First-principles data

TaVN2 (space group P-6) by r²SCAN → V/N 10.4 Å3/atom
hexagonal BiPbRh2 (space group No. 187) by r²SCAN → V/N 20.8 Å3/atom
cubic PbTl3Se4 (space group No. 221) by r²SCAN → V/N 27.9 Å3/atom
orthorhombic phosphorus oxynitride (space group No. 46) by HSE06 → V/N 13.4 Å3/atom